Calculated properties

At the r²SCAN level, Ba1 Li2 Mg2 Si2 in R-3m shows a bulk modulus B of 42 GPa.
At the r²SCAN level, Al1 Ho1 O3 in Pnma shows a bulk modulus B of 216 GPa.